Calculated properties

formula & system & functional & remark & nuclear quadrupole coupling constant C_Q of ¹⁷O [MHz] & asymmetry parameter of the nuclear quadrupole interaction \\
\hline
amorphous InGaZnO4 & O atom (bonded to 2 In and 2 Ga; 3.52 Å from the defect) at an O vacancy (charge +2; the missing O was bonded to 2 In, 1 Ga and 1 Zn; nearest metals In at 2.3 Å, In at 2.3 Å, Zn at 2.5 Å, Ga at 2.9 Å and Ga at 3.2 Å) & r2SCAN & such values missed their lab check; a learned potential made the glass; the sign means little, as η is near 1 & 2.62 & 0.93 \\